Computed values

PtSnS4 (space group P2/m), atomically thin sheet, layer count 1 | HSE06@PBE | ionization potential 6.69 eV
příbramite (copper antimony diselenide), (010) surface plane, film thickness 8.1 Å | PBE | calculated E_g (direct) 0.927 eV
ordered Ga0.25Al0.75Sb (space group R3m), (11-20) surface plane, film thickness 11.0 Å | LDA | electron affinity χ 4.24 eV
Ba2TiSnO6 (space group P4mm) | PBEsol | length of lattice vector a 5.717 Å | lattice constant c 4.135 Å